Compound, Symmetry, System, Method, Remark, Result
W_3 cluster supported on bare rutile TiO2(110), -, "most stable configuration found, no reaction with the surface", rev-vdW-DF2, the same calculation in r2SCAN+rVV10 missed its lab check; rests on an intact structure that is metastable against reacting with the surface; depends on the slab's thickness, binding energy per atom against isolated adatoms (positive if bound) 1.24 eV; energy to detach one atom as an isolated adatom 2.14 eV; energy per atom relative to the bulk metal 2.99 eV; binding energy per atom against free atoms (positive if bound) 5.74 eV
ferroelectric Pca2_1 HfO2(001) film sandwiched between Hf-terminated HfN(111) electrodes under short-circuit conditions, -, "abrupt monodomain MFM stack, ferroelectric of 8 cation layers, rs-HfN strained to its lattice, P with respect to cubic fluorite", TASK on r²SCAN+rVV10 geometries, the same calculation in HSE06 missed its lab check; the electrode is strained by up to 5.8%, electron barrier (interface that the polarization points away from) 1.50 eV; electron barrier (interface that the polarization points toward) 2.24 eV; hole barrier (interface that the polarization points away from) 4.37 eV; hole barrier (interface that the polarization points toward) 3.64 eV
M-phase (P21/c) ZrO2 (-111) film with 6 layers of metal ions and vacuum on both sides, -, "bare, doped with 1 N for O and 1 F for O per 44 Å² cell, dopants in the outermost cation layer", LDA on r²SCAN+rVV10 geometries, the same calculation in r2SCAN+rVV10 missed its lab check, segregation energy from the film's middle (negative if favorable) -0.654 eV per N
"hydroxylated monoclinic HfO2(-111) surface (2.3 terminal OH/nm², 2.3 bridging OH/nm²)", -, "C atom (in C10H24N3W; bonded to 3 H and C; 4.8 Å above the adsorbate-free surface's top heavy atom; one of 3 alike) of the adsorbed product of the step O-H* + W(NtBu)2(NMe2)2 → O-W(NtBu)2(NMe2)* + HNMe2, 0.76 nm⁻² coverage", HSE06 ΔSCF on r²SCAN+rVV10 geometries, "its lab check passed, but had no case like this; the product may have lower forms", "core-level C 1s binding energy (from the vacuum level of the adsorbate-free surface, calibrated to one measured line) 290.06 eV"
Ru, P6_3/mmc, "pair of carbon and hydrogen interstitials, pair at 4.26 Å in a cell of 96 lattice sites, no bridging host atoms, 6 Ru in the first shell of C, 6 in that of H", PBEsol on rescaled r²SCAN geometries, not checked against measurements, binding energy (positive if they attract) 0.012 eV
transition state of the gas-phase ligand exchange Co(acac)2 + AlH(CH3)2 → CoH(acac) + Al(acac)(CH3)2, -, "quartet path, step 2 of 2; acac: acetylacetonate", ωB97X-D3(BJ), -, Co-O distance (bond that the reaction breaks) 1.96 Å; Co-O Mayer bond order (bond that the reaction breaks) 0.32; Al-H distance (bond that the reaction breaks) 1.78 Å; Al-H Mayer bond order (bond that the reaction breaks) 0.45; Co-H distance (bond that the reaction forms) 1.67 Å; Co-H Mayer bond order (bond that the reaction forms) 0.55
antimony at the coincidence interface joining the (111) face of copper to the tantalum-terminated (0001) face of trigonal Ta2N, -, "solute at an Cu site, 3.2 Å from the interface plane, 0.72 nm² of interface per solute atom, matching 13:9 surface unit cells, rotated 13.9°, Ta2N at -1.2% and -1.2% strain", r²SCAN, "not checked against measurements; an idealized interface, with no sites tried inside the Ta2N", segregation energy from a substitutional site in bulk Cu (negative if bound) -0.15 eV
h-BN, P63/mmc, "Be on B's site next to Si on B's site, at the measured lattice, charge -1, spin 1/2, about C1 symmetry, nucleus: N with 1 B at 1.40 Å, 1 Be at 1.57 Å and 1 Si at 1.66 Å, 1.66 Å from the atom with the most spin", HSE, this charge is never the stable one, net p spin on the atom (in its PAW sphere) 0.064 electrons
"4H-SiC(0001) surface with every top-layer Si capped by one H, after 12.2 H per nm² are exchanged for Cl", -, "removal of one surface atom as SiCl4(g), 0.98 nm² surface cell", HSE06//r²SCAN+rVV10, "not checked against measurements; a rebuilt layer, which a real surface needn't reach; an upper bound; on the hexagonally stacked one of this polytype's two terraces", "removal energy (at the easiest site found, with any ligands taken from the surface) 5.36 eV"
reaction Ni(acac)2(g) + 16 H2O(g) → Ni(s) + 10 CO2(g) + 23 H2(g), -, acac: acetylacetonate, ωB97M(2) with measured sublimation enthalpies, the same calculation in ωB97M-V missed its lab check, reaction enthalpy at 298 K 7.34 eV
2H-MoTe2, P63/mmc, Na on Mo's site, r²SCAN+rVV10, -, Bader charge of the Na atom (defect charge +1) 0.79 e; Bader charge of the Na atom (defect charge -2) 0.79 e
the gas-phase oxidative addition Pt(CH3)2(CO) + H2O → PtH(CH3)2(OH)(CO), -, -, transition-state theory with Eckart tunneling on r²SCAN-D4//ωB97X-D3(BJ), the same calculation in ωB97M-V missed its lab check on rates; may be far slower at low pressure, "log10 of the rate constant in cm³ molecule⁻¹ s⁻¹ (100 °C, high-pressure limit) -26.0; log10 of the rate constant in cm³ molecule⁻¹ s⁻¹ (200 °C, high-pressure limit) -23.3; log10 of the rate constant in cm³ molecule⁻¹ s⁻¹ (300 °C, high-pressure limit) -21.6; log10 of the rate constant in cm³ molecule⁻¹ s⁻¹ (400 °C, high-pressure limit) -20.3"
"F at the Cu/rock-salt TaN coincidence interface (Cu(111) ∥ TaN(111), Ta-terminated)", -, "solute coverage 1 atom per 0.72 nm², 13:9 coincidence cell, 13.9° rotation, TaN strained -2.3% and -2.3%", GGA-PBEsol, "not checked against measurements; an idealized interface, with no sites tried inside the TaN; the partner has distorted", segregation energy from a substitutional site in bulk Cu (negative if bound) (most stable site) -1.41 eV
surface reaction SiBr(ads) → Br(ads) + Si(ads) on Mo(111), -, -, harmonic transition-state theory on RPBE//rev-vdW-DF2, "no saddle, as the path falls straight to the products; a reactant or product has no intact minimum", "log10 of the backward rate constant in s⁻¹ (300 °C, per site at unit coverages) 1.5"
reaction Cu(iPr-amd)* → Cu* + iPr-amd* on Al-terminated θ-CuAl2(001) precovered with 5.5 C2H5 per nm², -, "1.83 nm² cell, iPr-amd: N,N'-diisopropylacetamidinate", harmonic transition-state theory on r²SCAN+rVV10//rev-vdW-DF2, "the same calculation in rev-vdW-DF2 missed its lab check on clean surfaces' barriers; the surface itself rearranges; the layer rearranges into a higher form than its reference, and a lower one may exist; an adsorbed state may be short-lived; may be too fast, as any rise to the separated fragments isn't counted", log10 of the forward rate constant in s⁻¹ (200 °C) -0.1; log10 of the forward rate constant in s⁻¹ (300 °C) 2.2; log10 of the forward rate constant in s⁻¹ (400 °C) 3.8
"hydrogen-terminated Si0.5Ge0.5 (100)-(2×1) with singly capped dimer atoms, modified by adding 4.9 × 10¹⁴ cm⁻² of HF", -, "recoil ejection of SiF3 from the surface, outward momentum normal to the surface imparted to the entire SiF3 moiety, attached via 1 Si–Ge bond with its Si lying 1.44 Å beneath the topmost atom, 1.22 nm² simulation cell, 0 K", RPBE on r²SCAN geometries, not checked against measurements, frozen-atom removal energy (to take neutral SiF3 far away with every atom frozen) 2.78 eV
β-Si3N4(0001) with 6.0 NH2/nm² and 6.0 NH/nm², -, "band of the scissor of NH2 bonded to Hf and Si (3 modes per cell) at the reacting site before the step N-H* + N-HfCl3* → (N)2HfCl2* + HCl (earlier: HfCl4 binds at N-H and loses Cl as HCl), cell area 1.5 nm²", rev-vdW-DF2, such values missed their lab check in r2SCAN+rVV10, harmonic wavenumber (intensity-weighted mean) 1518 cm-1
the reaction Al(EtCp)I2* → AlI2* + (EtCp)* on Al/Ir-terminated IrAl(110), -, -, r²SCAN+rVV10//rev-vdW-DF2, "the same calculation in rev-vdW-DF2 missed its lab check; an adsorbate's ring lies on the surface, and has nearly left its metal; further bonds break past the saddle", activation barrier from the adsorbed reactant 0.85 eV
Pd2Al3, P-3m1, "free-standing [0001] nanowire (d = 0.44 nm), 5 atoms per unit cell, composition Al3Pd2", RPBE on rescaled r²SCAN geometries, not checked against measurements, excess energy over the bulk crystal (0 K) 1.177 eV/atom; excess energy per nominal surface area (0 K) 1.28 J/m²
an O vacancy with added H near the interface of amorphous La2O3 on amorphous SiO2, -, 0.3 Å into the amorphous SiO2 from interface 1, r²SCAN, one site in one model; a metastable level in HSE06; the same calculation in HSE06 missed its lab check, transition level above valence band of amorphous La2O3 (+1/0) 3.67 eV
(V_O + 2H) defect near the interface of SiO2 on the polar surfaces of GaN, -, "GaN(0001)/a-SiO2, Ga face, interface 1, distance 0.7 Å into a-SiO2", HSE, one site in one model; shallow levels aren't counted; the passivant doesn't stay bonded at the defect, stable charge with the Fermi level at the VBM of GaN 4 e; stable charge with the Fermi level at the CBM of GaN 0.00 e
amorphous In-Ga-Zn oxide (In:Ga:Zn = 1:4:1), -, "O atom (bonded to 1 In, 2 Ga and 1 Zn; 2.99 Å from the defect) at an O vacancy holding two H (charge +2; as one H on metal and a hydroxyl; the missing O was bonded to 1 In, 1 Ga and 1 Zn; nearest metals Ga at 2.0 Å, In at 2.2 Å, Zn at 2.2 Å, Ga at 3.2 Å and Ga at 3.8 Å)", r²SCAN, such values missed their lab check; a learned potential made the glass, quadrupole coupling C_Q of ¹⁷O 3.02 MHz; field-gradient asymmetry η 0.47
amorphous phase of InGaZnO4 (3 K/ps quench), -, "In atom (neighbours O at 2.17, 2.17, 2.20, 2.20 and 2.20 Å; H at 1.94 Å; nearest metal Zn at 2.99 Å; 1.94 Å from the defect) at an O vacancy holding one H (charge 0; as H on metal; the missing O was bonded to 2 In and 1 Ga; nearest metals Ga at 1.7 Å, In at 2.0 Å, In at 2.4 Å, Ga at 3.3 Å and Zn at 3.4 Å)", LAK on r²SCAN geometries, a learned potential made the glass; it may ionize in a larger cell; this form is never the stable one in HSE06, net s spin on the atom (in its PAW sphere) 0.016 electrons; net p spin on the atom (in its PAW sphere) 0.017 electrons; net d spin on the atom (in its PAW sphere) 0.004 electrons
parallel-plate capacitor of wurtzite-type Al0.67Sc0.33N(0001) with both Mo(110) plates grounded, -, "8 cation planes thick, ordered alloy with zigzag chains of the rarer cation, bcc Mo strained to fit the film, single domain, with Ga in place of all the outermost cations at its top interface, at the bottom electrode", PBEsol with a finer k-mesh on r²SCAN+rVV10 geometries, the same calculation in r2SCAN+rVV10 missed its lab check; an interface reacted; includes any change in the interface's bonding, change in the electron barrier on polarization switching (pointing away from the electrode minus toward it) -0.51 eV
gas-phase protolysis MoH2(EtCp)2 + HCOOH → MoH2(EtCp)(HCOO) + EtCpH, -, EtCpH: 1-ethylcyclopentadiene, PW6B95-D3(BJ)//ωB97X-D3(BJ), the same calculation in ωB97M-V missed its lab check on activation energies; the saddle lies below the separated products, "activation enthalpy at 298 K (from separated reactants, singlet path) 127.4 kJ/mol"
a-InGaO (In:Ga = 1:5), -, "Ga atom (with a share of the trapped electrons; neighbours O at 1.89, 1.94 and 1.96 Å; nearest metal Ga at 2.55 Å; 1.41 Å from the defect) at an O vacancy (charge 0; the missing O was bonded to 3 Ga; nearest metals Ga at 1.4 Å, Ga at 1.7 Å, Ga at 2.8 Å, Ga at 3.1 Å and Ga at 3.3 Å)", r²SCAN, "such values missed their lab check; a learned potential made the glass; includes a lasting rearrangement of the glass; the sign means little, as η is near 1", quadrupole coupling C_Q of ⁷¹Ga 19.1 MHz; field-gradient asymmetry η 0.89
"SiO2 (nitrided) on SiC (4H polytype, polar planes)", -, Si atom (bonded to 2 O at 1.58 to 1.59 Å and 1 C at 1.83 Å; 2.0 Å from the defect's centre; 1.0 Å into the amorphous SiO2 from the interface at the C face (000-1) of 4H-SiC) at an O vacancy (charge +2; 2.3 Å into the amorphous SiO2 from the interface at the C face (000-1) of 4H-SiC) in a stack, HSE, one small model of the interface, intrinsic-atomic-orbital (IAO) charge of Si (ground state) 1.64 e
reaction SiH2I2* → SiH2I* + I* on Si-terminated ZrSi2(021) (axes c < a < b), -, -, harmonic transition-state theory on RPBE//rev-vdW-DF2, a pose with a barely broken bond is lower, "log10 of the backward rate constant in s⁻¹ (300 °C, per site at unit coverages) -1.8"
reaction SiH3CH3* → CH3* + SiH3* on Si-terminated PtSi(011) (axes b < a < c) precovered with 5.1 F per nm², -, surface cell area 1.58 nm², r²SCAN+rVV10//rev-vdW-DF2, "not checked against measurements; it may split as it lands; the surface itself rearranges; the layer rearranges into a higher form than its reference, and a lower one may exist", reaction energy (each species adsorbed separately) 0.04 eV
amorphous oxide with a metal composition of In:Ga:Zn = 5:1:6, -, "O atom (bonded to 3 In and 1 Zn at 2.03 to 2.35 Å), quenched structure 7, no defects", LAK on r²SCAN geometries, such values missed their lab check; a learned potential made the glass, quadrupole coupling C_Q of ¹⁷O -3.00 MHz
SnS2, P-3m1, "1T polytype, uniaxial tension along [2-1-10], all other stress components relaxed", optB88-vdW, past the first instability in r2SCAN+rVV10, true tensile stress (at 32.5% tensile strain) 10.1 GPa; true tensile stress (at 35% tensile strain) 9.97 GPa
HfZrO4, P-1, "Li on Hf's site, an ordered alloy", HSE, the host's gap may be too narrow, transition level above valence band (-1/-3) 1.71 eV; transition level below conduction band (-1/-3) 3.74 eV